* VNiAg2Se4 (space group P-42m): r²SCAN+rVV10 shifted to the HSE06 gap refractive index n (λ → ∞) 2.84, high-frequency dielectric constant 8.07, n(589 nm) 2.29, long-wavelength birefringence 0.461, birefringence at a wavelength of 589 nm 0.836, optical absorption edge at 1 μm⁻¹ (direct transitions only) 1.38 eV
* Ho2NdRb3Te6 (space group C2/m): r²SCAN+rVV10 shifted to the HSE06 gap refractive index n (λ → ∞) 2.47, high-frequency dielectric constant 6.12, n(589 nm) 2.77, long-wavelength birefringence 0.158, birefringence at a wavelength of 589 nm 0.289, optical absorption edge at 1 μm⁻¹ (direct transitions only) 2.81 eV
* Mo2WTe6 (space group P3m1): r²SCAN+rVV10 shifted to the HSE06 gap refractive index n (λ → ∞) 3.76, high-frequency dielectric constant 14.1, n(589 nm) 4.59, long-wavelength birefringence 0.820, birefringence at a wavelength of 589 nm 1.198, optical absorption edge at 1 μm⁻¹ (direct transitions only) 1.43 eV
* SrMoO3 (strontium molybdate(IV)) (space group P-1): r²SCAN+U shifted to the HSE06 gap refractive index n (λ → ∞) 2.61, high-frequency dielectric constant 6.83, long-wavelength birefringence 0.679, birefringence at a wavelength of 589 nm 0.961, optical absorption edge at 1 μm⁻¹ (direct transitions only) 1.68 eV, computed absorption onset relative to the band gap 0.54 eV
* SnMnRb2I6 (space group R-3): r²SCAN+U+rVV10 shifted to the HSE06 gap refractive index n (λ → ∞) 2.23, high-frequency dielectric constant 4.95, n(589 nm) 2.44, long-wavelength birefringence 0.041, birefringence at a wavelength of 589 nm 0.050, optical absorption edge at 1 μm⁻¹ (direct transitions only) 2.67 eV
* C11H12N4O7S (space group P1): r²SCAN+rVV10 shifted to the HSE06 gap refractive index n (λ → ∞) 1.87, high-frequency dielectric constant 3.49, n(589 nm) 2.03, long-wavelength birefringence 0.589, birefringence at a wavelength of 589 nm 0.836, optical absorption edge at 1 μm⁻¹ (direct transitions only) 2.65 eV
* Mn3B7O13F (space group R3c): r²SCAN+U shifted to the HSE06 gap refractive index n (λ → ∞) 1.65, high-frequency dielectric constant 2.72, n(589 nm) 1.66, long-wavelength birefringence 0.027, birefringence at a wavelength of 589 nm 0.028, Abbe number Vd 75
* t-zirconia: r²SCAN shifted to the HSE06 gap refractive index n (λ → ∞) 2.16, high-frequency dielectric constant 4.66, n(589 nm) 2.20, long-wavelength birefringence 0.102, birefringence at a wavelength of 589 nm 0.111, Abbe number Vd 40; vs experiment: electronic permittivity 4.9 (tetragonal, orientation average); ZrO2 (baddeleyite, P21/c): size of the birefringence 0.07 (greatest minus least index); ZrO2 (tetragonal, P42/nmc): refractive index 2.05 (film, visible region, approximate)
* PdCaO3 (space group Cmcm): r²SCAN shifted to the HSE06 gap refractive index n (λ → ∞) 2.64, high-frequency dielectric constant 6.99, n(589 nm) 2.89, long-wavelength birefringence 0.233, birefringence at a wavelength of 589 nm 0.300, optical absorption edge at 1 μm⁻¹ (direct transitions only) 2.80 eV
* AgRb3Se2 (space group R-3c): r²SCAN+rVV10 shifted to the HSE06 gap refractive index n (λ → ∞) 1.92, high-frequency dielectric constant 3.68, n(589 nm) 2.02, long-wavelength birefringence 0.220, birefringence at a wavelength of 589 nm 0.270, Abbe number Vd 12
* RuLiNaF6 (space group C2/c): r²SCAN shifted to the HSE06 gap refractive index n (λ → ∞) 1.56, high-frequency dielectric constant 2.42, n(589 nm) 1.59, long-wavelength birefringence 0.044, birefringence at a wavelength of 589 nm 0.049, optical absorption edge at 1 μm⁻¹ (direct transitions only) 2.55 eV
* WLaSr2O6 (space group P-1): r²SCAN+U shifted to the HSE06 gap refractive index n (λ → ∞) 2.27, high-frequency dielectric constant 5.16, n(589 nm) 2.13, long-wavelength birefringence 0.094, birefringence at a wavelength of 589 nm 0.082, optical absorption edge at 1 μm⁻¹ (direct transitions only) 0.98 eV
* CuKS (space group Pnma): r²SCAN+rVV10 shifted to the HSE06 gap refractive index n (λ → ∞) 1.94, high-frequency dielectric constant 3.78, n(589 nm) 2.07, long-wavelength birefringence 0.329, birefringence at a wavelength of 589 nm 0.490, Abbe number Vd 8.3
* double perovskite IrNd2LiO6: r²SCAN shifted to the HSE06 gap refractive index n (λ → ∞) 2.54, high-frequency dielectric constant 6.44, n(589 nm) 2.44, long-wavelength birefringence 0.212, birefringence at a wavelength of 589 nm 0.763, optical absorption edge at 1 μm⁻¹ (direct transitions only) 1.61 eV
* TlO2H (space group Pmn21): r²SCAN shifted to the HSE06 gap refractive index n (λ → ∞) 2.31, high-frequency dielectric constant 5.33, n(589 nm) 2.43, long-wavelength birefringence 0.073, birefringence at a wavelength of 589 nm 0.105, optical absorption edge at 1 μm⁻¹ (direct transitions only) 1.19 eV
* Bi2CaSr2 (space group P-3m1): r²SCAN shifted to the HSE06 gap with spin–orbit coupling refractive index n (λ → ∞) 3.34, high-frequency dielectric constant 11.1, n(589 nm) 3.76, long-wavelength birefringence 0.002, birefringence at a wavelength of 589 nm 0.049, optical absorption edge at 1 μm⁻¹ (direct transitions only) 0.89 eV
* TlH3S (space group Pmc21): r²SCAN shifted to the HSE06 gap with spin–orbit coupling refractive index n (λ → ∞) 2.14, high-frequency dielectric constant 4.58, n(589 nm) 2.33, long-wavelength birefringence 0.222, birefringence at a wavelength of 589 nm 0.324, optical absorption edge at 1 μm⁻¹ (direct transitions only) 2.71 eV
* GdSeI (space group Pmmn): r²SCAN+rVV10 shifted to the HSE06 gap refractive index n (λ → ∞) 2.28, high-frequency dielectric constant 5.20, n(589 nm) 2.43, long-wavelength birefringence 0.102, birefringence at a wavelength of 589 nm 0.147, Abbe number Vd 11
* PbN2Cl2 (space group C2/m): r²SCAN+rVV10 shifted to the HSE06 gap refractive index n (λ → ∞) 1.80, high-frequency dielectric constant 3.23, n(589 nm) 1.84, long-wavelength birefringence 0.109, birefringence at a wavelength of 589 nm 0.119, Abbe number Vd 24
* Mn4OF6 (space group P42/nmc): r²SCAN+U shifted to the HSE06 gap refractive index n (λ → ∞) 1.61, high-frequency dielectric constant 2.61, n(589 nm) 1.63, long-wavelength birefringence 0.011, birefringence at a wavelength of 589 nm 0.012, Abbe number Vd 50
* UPb2Cs2Te6 (space group C2/m): r²SCAN+rVV10 shifted to the HSE06 gap refractive index n (λ → ∞) 2.83, high-frequency dielectric constant 8.01, n(589 nm) 3.35, long-wavelength birefringence 0.517, birefringence at a wavelength of 589 nm 0.947, optical absorption edge at 1 μm⁻¹ (direct transitions only) 1.69 eV
* SnCuGd3S7 (space group P63): r²SCAN shifted to the HSE06 gap refractive index n (λ → ∞) 2.61, high-frequency dielectric constant 6.82, n(589 nm) 2.80, long-wavelength birefringence 0.034, birefringence at a wavelength of 589 nm 0.056, optical absorption edge at 1 μm⁻¹ (direct transitions only) 2.76 eV
* PuTm2Rb2S6 (space group C2/m): r²SCAN+rVV10 shifted to the HSE06 gap refractive index n (λ → ∞) 2.14, high-frequency dielectric constant 4.59, n(589 nm) 2.28, long-wavelength birefringence 0.207, birefringence at a wavelength of 589 nm 0.322, optical absorption edge at 1 μm⁻¹ (direct transitions only) 2.24 eV
* CaPaCl6 (space group C2/m): r²SCAN+rVV10 shifted to the HSE06 gap refractive index n (λ → ∞) 1.70, high-frequency dielectric constant 2.90, n(589 nm) 1.73, long-wavelength birefringence 0.042, birefringence at a wavelength of 589 nm 0.045, Abbe number Vd 44
* Na-ordered P2-Co2NaO4 (space group Pmmn): r²SCAN+U shifted to the HSE06 gap refractive index n (λ → ∞) 2.37, high-frequency dielectric constant 5.63, n(589 nm) 2.63, long-wavelength birefringence 0.481, birefringence at a wavelength of 589 nm 0.691, optical absorption edge at 1 μm⁻¹ (direct transitions only) 2.41 eV
* ordered SrSe0.75S0.25 (space group P2/c): r²SCAN+rVV10 shifted to the HSE06 gap refractive index n (λ → ∞) 2.15, high-frequency dielectric constant 4.63, n(589 nm) 2.25, long-wavelength birefringence 0.001, birefringence at a wavelength of 589 nm 0.000, Abbe number Vd 15
* AlGeTe3 (space group P-31m): r²SCAN shifted to the HSE06 gap with spin–orbit coupling refractive index n (λ → ∞) 3.30, high-frequency dielectric constant 10.9, n(589 nm) 4.23, long-wavelength birefringence 0.669, birefringence at a wavelength of 589 nm 1.263, optical absorption edge at 1 μm⁻¹ (direct transitions only) 1.72 eV
* TlAcB2O6 (space group C2/c): r²SCAN shifted to the HSE06 gap refractive index n (λ → ∞) 1.91, high-frequency dielectric constant 3.65, n(589 nm) 1.96, long-wavelength birefringence 0.119, birefringence at a wavelength of 589 nm 0.141, Abbe number Vd 21
* C14H23NOSi (space group P-1): r²SCAN+rVV10 shifted to the HSE06 gap refractive index n (λ → ∞) 1.61, high-frequency dielectric constant 2.58, n(589 nm) 1.62, long-wavelength birefringence 0.062, birefringence at a wavelength of 589 nm 0.066, Abbe number Vd 64
* C8H22I4N2Pb (space group P21/c): r²SCAN+rVV10 shifted to the HSE06 gap refractive index n (λ → ∞) 1.93, high-frequency dielectric constant 3.74, n(589 nm) 2.04, long-wavelength birefringence 0.047, birefringence at a wavelength of 589 nm 0.083, Abbe number Vd 9.9
* Y2Be2SiO7 (space group P-421m): r²SCAN shifted to the HSE06 gap refractive index n (λ → ∞) 1.79, high-frequency dielectric constant 3.21, n(589 nm) 1.81, long-wavelength birefringence 0.029, birefringence at a wavelength of 589 nm 0.031, Abbe number Vd 64
* Al4SiO8 (space group C2/m): r²SCAN shifted to the HSE06 gap refractive index n (λ → ∞) 1.67, high-frequency dielectric constant 2.78, n(589 nm) 1.68, long-wavelength birefringence 0.034, birefringence at a wavelength of 589 nm 0.034, Abbe number Vd 85; vs experiment: Al4SiO8 (2:1 mullite, Pbam): refractive index 1.66 (approximate average index)